a single Al adatom on Cu(110) under 1.5% of biaxial compression was studied in DFT (PBEsol) (remark: not checked against measurements), where its lowest-barrier direction's hop activation energy equals 0.249 eV, its hopping diffusion barrier E_hop along the next-easiest direction after the easiest equals 1.173 eV and its adatom–surface atom exchange barrier, Eex equals 0.215 eV.

a single Mg atom adsorbed on Ru(0001) with a monolayer of H in the fcc hollow sites was studied in rev-vdW-DF2 (remark: the same calculation in r2SCAN+rVV10 missed its lab check on barriers), where its lowest-barrier direction's hop activation energy equals 0.456 eV.

Within DFT (PBEsol), a single Co adatom on Ta(110) with Mg in a quarter of its top layer (remark: not checked against measurements; functionals disagree on its spin; the added element's arrangement is assumed) is found to have a lowest-barrier direction's hop activation energy of 1.637 eV and an adatom–surface atom exchange barrier, Eex of 0.981 eV.

Within r²SCAN+rVV10, N_1 on Al(110) (remark: this method missed its lab check on barriers) is found to have a lowest-barrier direction's hop activation energy of 0.796 eV.